First-principles data

PBEsol run on otherwise H-passivated Si(001)-(2×1) surface, band of the twist of GeH2 bonded to two Ge (one mode per cell) at the reacting site after the step Ge2H6(g) → Ge2H5* + H* (at the two atoms of one dimer (bare Si and bare Ge)), lateral cell size 2.4 nm² (remark: the product may have lower forms) finished: vibrational frequency in the harmonic approximation = 599 1/cm
rev-vdW-DF2 run on bare (110)-oriented Mo, band of the bend of OH bonded to three Mo (the lower in wavenumber of 2 such; one mode per cell) at the reacting site after the step H2O → OH* + H* (H2O dissociates at a bond to H), lateral cell size 1.1 nm² (remark: such values missed their lab check in r2SCAN+rVV10; the product may have lower forms) finished: vibrational frequency in the harmonic approximation = 550 1/cm
r²SCAN+rVV10 run on α-cristobalite SiO2(101) with a single-silanol density of 4.9 nm⁻², band of the antisymmetric Hf-Cl stretch of Cl bonded to Hf (one mode per cell) at the reacting site before the step O-HfCl3* + MeOH → O-HfCl2(OMe)* + HCl (earlier: HfCl4 binds at O-H and loses Cl as HCl), lateral cell size 1.6 nm² (remark: such values missed their lab check in r2SCAN+rVV10; less sure, as it couples to atoms that were held) finished: vibrational frequency in the harmonic approximation = 355 1/cm, harmonic wavenumber after deuteration (H → D) = 353 1/cm
rev-vdW-DF2 run on bare (111)-oriented Ir, band of the rock of CH3 bonded to N (the highest in wavenumber of 3 such; one mode per cell) at the reacting site before the step SiMe3* → SiMe2* + Me* (earlier: SiMe3(NMe2) dissociates at its bond to NMe2), lateral cell size 1.0 nm² (remark: such values missed their lab check in r2SCAN+rVV10) finished: vibrational frequency in the harmonic approximation = 1153 1/cm
r²SCAN run on wurtzite GaN (P63mc), As-for-N substitution complexed with a B-for-Ga substitution, charge 0, Cs symmetry, local vibrational mode: the highest of 5 finished: vibrational frequency in the harmonic approximation = 837 1/cm, harmonic vibrational frequency with the defect's ¹¹B replaced by ¹⁰B = 865 1/cm
rev-vdW-DF2 run on Ru(0001), with a quarter layer of O in hcp hollows (2×2), band of the umbrella of CH3 bonded to Pt (the lower in wavenumber of 2 such; 2 modes per cell) at the reacting site after the step Pt(MeCp)Me3 → C9H15Pt* + H* (Pt(MeCp)Me3 dissociates at a C-H bond of the ring's methyl), lateral cell size 1.0 nm² (remark: such values missed their lab check in r2SCAN+rVV10; the product may have lower forms) finished: intensity-weighted mean harmonic frequency = 1203 1/cm
r²SCAN+rVV10 run on hydroxylated α-Al2O3(0001) surface with 15.3 bridging OH groups per nm², band of the Al-O stretch of OH bonded to two Al and Ru (one mode per cell) at the reacting site after the step Ru(chd)(CO)3 → Ru(chd)(CO)2* + CO (chd = 1,3-cyclohexadiene), lateral cell size 1.4 nm² (remark: such values missed their lab check in r2SCAN+rVV10; the product may have lower forms; less sure, as it couples to atoms that were held) finished: vibrational frequency in the harmonic approximation = 586 1/cm
r²SCAN+rVV10 run on β-Si3N4(0001) with 6.0 OH and 6.0 NH per nm², band of the Si-O stretch of OH bonded to Si (mixed with the antisymmetric Si-N stretch of NH bonded to two Si; the lower in wavenumber of 2 such; 6 modes per cell), 1.5 nm² cell (remark: such values missed their lab check in r2SCAN+rVV10) finished: intensity-weighted mean harmonic frequency = 880 1/cm, harmonic wavenumber after deuteration (H → D) = 904 1/cm